{"formula": "single substitutional Zr impurity in the surface plane of Ru(0001)", "xc": "rev-vdW-DF2", "remark": "this method missed its lab check on pure metals", "E_f(Zr_Ru) with respect to solid Zr and Ru [eV]": -1.61, "segregation energy relative to the equivalent site 4.2 Å below the surface (negative if this site is favored) [eV]": -1.37}
{"formula": "one Cl atom filling a monovacancy 4.4 Å beneath the W(110) surface", "xc": "BEEF-vdW on rescaled rev-vdW-DF2 geometries", "remark": "the same calculation in rev-vdW-DF2 missed its lab check on pure metals", "Cl_W defect formation energy with chemical potentials fixed by gas-phase HCl minus ½ H2 for Cl and the elemental solid for W [eV]": 5.26}